Q: What does r2SCAN give for orthorhombic Zn5SeTe4 [Imm2] ((001) plane strained biaxially by +0.75%)?
A: The longest Zn bond length in the first coordination shell is 2.659 angstrom and the lattice strain Δd/d0 of the (001) planes is -0.860 %.

Task: estimate the PBEsol result for In4Al2P3Sb3 [Cm] (+3% biaxial strain in the (001) plane).
Answer: calculated energy band gap 0.00 eV

Q: What does PBE give for TiGeSi [Fdd2]?
A: The unit cell dimension a is 4.939 angstrom, the cell length b is 8.693 angstrom, the cell length c is 8.455 angstrom, the crystallographic density Dx is 5.437 g cm⁻³ and the average nearest-neighbor distance ⟨dNN⟩ is 2.593 angstrom.

Task: estimate the HSE06@PBE result for triclinic Ga8SnGeO16 [P-1].
Answer: calculated direct band gap 3.977 eV

Q: What does PBE give for tetragonal Ge2SiC [P-4m2]?
A: The mean atomic volume is 17.0 Å3/atom.

Q: What does PBE give for double perovskite Cs2AgInF6 [Fm-3m] (+1.5% uniaxial strain along [001]) (remark: doubtful)?
A: The directionally averaged hole effective mass (harmonic mean) is 1.905 m_e.

Q: What does PBE give for A7 antimony (-1.2% axial strain in the [0001] direction)?
A: The unit cell dimension a is 4.378 angstrom, the crystallographic density Dx is 6.459 g cm⁻³, the average nearest-neighbor distance ⟨dNN⟩ is 2.947 angstrom, the minimum first-shell coordination distance d_min of Sb is 2.947 angstrom, the longest Sb bond length in the first coordination shell is 2.947 angstrom and the mean lateral strain ε_lat is 0.226 %.
In experiments on unstrained Sb (R-3m), a = 4.309, c = 11.273 Å (298 K). In experiments on unstrained Sb (antimony, A7 (arsenic type), R-3m), the density is 6.7 g/cm³.

Q: What does PBEsol give for monoclinic GaAlO3 [Cm] (at a pressure of 3 GPa)?
A: The longest Ga bond length in the first coordination shell is 2.069 angstrom and the volume strain εV is -1.605 %.

Q: What does rSCAN give for monoclinic ZrTiGe2Si2 [C2]?
A: The electronic density of states near the Fermi level (within about 0.2 eV) is 0.337 states/eV per atom.

Q: What does HSE06 give for MoCr3O8 [Cmmm] (at 6 GPa)?
A: The magnetic moment is 0.67 Bohr magnetons per atom.

Task: estimate the PET-OMAD-S (machine-learned potential) result for trigonal InGa3Al2N6 [P3m1] ((0001) plane strained biaxially by +0.75%).
Answer: mean atomic volume 11.9 Å3/atom

Task: estimate the PBEsol result for HfSi3C4 [P-4m2].
Answer: calculated direct band gap 0.833 eV

Q: What does PBEsol give for rhombohedral Bi2RuFeO6 [R3] ((0001) plane strained biaxially by +2%)?
A: The spin polarization P close to the Fermi level is 19.00 %, the largest local spin magnetic moment μ_spin is 3.610 μB, the E(ε) − E(0) is 7.193 meV per atom and the average of the two in-plane principal stresses (tension taken as positive) is 4.961 GPa.

Task: estimate the SevenNet-l3i5 (machine-learned potential) result for tetragonal AgCuGa2Se4 [I-4] ((001) plane strained biaxially by -2%).
Answer: E(ε) − E(0) 3.425 meV per atom and average of the two in-plane principal stresses (tension taken as positive) -1.147 GPa

Q: What does MACE-MPA-0 (machine-learned potential) give for monoclinic Cr3SnO8 [C2/m]?
A: The G_Hill is 77.36 GPa and the polycrystalline Young's modulus (Hill) is 202.3 GPa.

Task: estimate the PET-MAD-S 1.6 (machine-learned potential) result for GaGe11 [Cm] (remark: doubtful: it relaxed to a cell whose proportions differ from the given one's by over 8%).
Answer: G_Hill 27.94 GPa, polycrystalline Young's modulus (Hill) 72.55 GPa, Hill-averaged Poisson ratio 0.298, longitudinal sound velocity vl (polycrystalline) 3.902 km/s, S-wave velocity of the polycrystalline material 2.092 km/s and Debye temperature from elastic wave velocities 261.4 K

Q: What does PBEsol give for tetragonal Al2PAs [P-4m2]?
A: The mean atomic volume is 21.7 Å3/atom.

Q: What does r2SCAN give for a sheet of WPI (-3% biaxial strain in its plane) (remark: doubtful)?
A: The workfunction is 2.88 eV.

Q: What does MACE-MPA-0 (machine-learned potential) give for sillimanite (Al2SiO5) [Pnma] (+0.8% biaxial strain in the (100) plane)?
A: The E(ε) − E(0) is 1.284 meV per atom and the average of the two in-plane principal stresses (tension taken as positive) is 2.375 GPa.

Task: estimate the PBEsol result for trigonal HgZrCO [P3m1] (remark: without LO-TO splitting).
Answer: highest optical phonon frequency at Γ 620 1/cm

Task: estimate the PBEsol result for tetragonal Sr2TiSnO6 [I4/m] (-0.8% axial strain in the [100] direction).
Answer: E(ε) − E(0) 0.568 meV per atom and uniaxial stress (tension positive) -1.821 GPa

Task: estimate the PBEsol result for orthorhombic Ti2VMoN2 [Imm2] (+2% axial strain in the [010] direction).
Answer: mean atomic volume 11.8 Å3/atom

Task: estimate the LDA result for orthorhombic Cs2Sn2Br3I3 [Pmmm] ((001) plane strained biaxially by +0.75%).
Answer: average of the two in-plane principal stresses (tension taken as positive) 0.384 GPa

Task: estimate the PET-OMat-S (machine-learned potential) result for VB [Fm-3m] (-2.25% uniaxial strain along [110], other dimensions held).
Answer: E(ε) − E(0) 6.409 meV per atom and uniaxial stress (tension positive) -9.654 GPa